TaW (R3)
functional: HSE
remark: doubtful: it includes the strain energy of another functional's geometry
mixing enthalpy (reference states: Ta and W, both in space group Pm-3n): 4.654 meV per atom